Calculated properties

Task: estimate the r2SCAN result for LaEu3Al8 (R3m).
Answer: net spin moment 0.60 μ_B/atom